fluorinated monoclinic HfO<sub>2</sub>(-111) surface (18.3 F/nm²), surface F atom (bonded to 2 Hf; 0.3 Å below the adsorbate-free surface's top heavy atom; one of 2 alike) beside intact adsorbed TaCl5, surface coverage 0.76 nm⁻²
functional: HSE06 ΔSCF on r2SCAN+rVV10 geometries
remark: its lab check passed, but had no case like this; the surface is metastable, as it has a lower form; partly dissociated, with a bond stretched by over 18%; a bond of the surface opens
F 1s core ionization energy (relative to the vacuum level of the surface with no adsorbate, calibrated using one experimental peak): 692.17 eV